Computed values

Cu diffusing along the Σ11 (332)[1-10] STGB of fcc Al
functional: r²SCAN
remark: this method missed its lab check; may depend on the cell's width
migration barrier of the Cu interstitial or interstitialcy (along [11-3]): 1.55 eV